1. Rb$_{3}$Ag$_{2}$NiCl$_{8}$ in P-3m1, No. 164: HSE06 magnitude of the largest Ni magnetic moment within atomic spheres 1.52 μB, magnitude of the largest Ag magnetic moment within atomic spheres 0.11 μB